First-principles data

In migration along a Σ3 [11̄0](112) symmetric tilt boundary of bcc-Mo; DFT (PBEsol) (remark: the same calculation in r2SCAN missed its lab check); ΔE_sub of In relative to the most stable In state there: 0.00 eV; energy of the In_Mo–V_Mo pair relative to the most stable In state there: 2.15 eV